According to PBEsol, BaGeP2Se8 in C2/m has an average volume per atom of 25 A^3/atom.

According to MACE-MPA-0 (machine-learned potential), BaMgTl2Cl6 in R-3 has an average volume per atom of 32 A^3/atom.

According to Stillinger-Weber (force field), Cd3S2Te in Imm2 has an average volume per atom of 28 A^3/atom.

According to PET-OMat-S (machine-learned potential), TaRuIrRh in Pmmm has an average volume per atom of 15 A^3/atom.